Calculated properties

B2 TaRu | PBEsol (remark: doubtful) | Fermi velocity averaged over the Fermi surface: 3.148 10⁵ m/s
trinickel silicide (Ni₃Si) in Pm3̄m, cubic, under 5 GPa pressure | WC | Fermi velocity averaged over the Fermi surface: 1.704 10⁵ m/s